## ordered InP0.5As0.5 (P1, no. 1), neutral In vacancy (V_In) (site 3 of 6), 24-atom cell, from the pure elements
GGA-PBEsol results
remark: doubtful
formation energy: 3.36 eV

## anatase hafnium dioxide (I4_1/amd, no. 141)
MACE-MPA-0+D3(BJ) (machine-learned potential) results
formation energy: -3.76 eV per atom
experimental value: HfO2 (monoclinic, P21/c): formation enthalpy = -1144.7 kJ/mol (298 K)

## InAlPSb (R3m), (11-20) surface, 4.2 Å film
SevenNet-l3i5 (machine-learned potential) results
surface energy: 0.34 J/m²

## Ba2PtAuAs2 (P-6m2, no. 187), (11-20) surface, 4.5 Å film
GGA-PBE results
work function: 3.27 eV

## c-silicon, (001) surface, 4.1 Å film, hydrogen-capped
GGA-PBE results
surface energy relative to the bulk and H2 molecules: 0.462 J/m²

## SnGeTe2 (Cm), (010) surface, 8.6 Å film
HSE06@PBE results
electron affinity: 3.83 eV

## chalcopyrite AgAlSe2 (I-42d), (110) surface, 10.4 Å film
GGA-PBEsol results
surface energy: 0.38 J/m²

## ordered Ga0.5Al0.5N (R3m, no. 160), (11-20) surface, 9.4 Å film
r²SCAN results
electron affinity: 3.36 eV